Computed values

Co2Sn3Te3 (space group R-3) by r2SCAN => distance to the next valence band 0.38 eV
PtAuSn2 (space group Pmmn) by r2SCAN => states at the Fermi level 0.36 per eV per atom
orthorhombic CaNiC2 (calcium nickel carbide) (space group #38) by r2SCAN => elastic constant (C44) 133 GPa, elastic constant (C55) 56.4 GPa, elastic constant (C66) 54.9 GPa
La3BiTe6 (space group Cmc21) by r²SCAN+rVV10 => electron effective mass 0.56 m_e
monoclinic Rb2CdP2S6 (space group #14) by HSE06 => calculated band gap 3.90 eV
monoclinic Li2ScIrO6 (lithium scandium iridium oxide) (space group #14) by r2SCAN => mean Bader charge (Li) 0.91 e, mean Bader charge (Sc) 2.11 e, mean Bader charge (Ir) 2.47 e, mean Bader charge (O) -1.07 e
monoclinic Ba-In-Bi compound Ba2In3Bi2 (space group #12) by r²SCAN+rVV10 => unscreened plasma energy of free electrons 3.05 eV, least unscreened plasma energy over polarisations 2.11 eV, lowest plasmon 10.35 eV, sunlight absorbed by an opaque piece 49 %, daylight through a 10 nm film 27 %, width of hyperbolic range 0.00 eV
HfReSi (space group P-62m) by r2SCAN => absorption of a small sphere in water (400 to 700 nm) 6.7 μm²/μm³, absorption of a small sphere in water (700 to 1350 nm) 2.5 μm²/μm³
tetragonal Hf-Nb-In compound HfNb2In (space group #123) by r2SCAN => mean interband ε2 from 800 to 2500 nm 42
α-CaGe2 by r2SCAN => mean Bader charge (Ca) 1.38 e, mean Bader charge (Ge) -0.69 e
tetragonal Sr3SiO5 (space group #130) by r2SCAN => mean Bader charge (Sr) 1.60 e, mean Bader charge (Si) 3.29 e, mean Bader charge (O) -1.62 e
monoclinic KFeTiSe3 (potassium iron titanium selenide) (space group #11) by r2SCAN => resistivity times mean free path along worst axis 931 ×10⁻¹⁶ Ω m², spin polarisation of current -100 %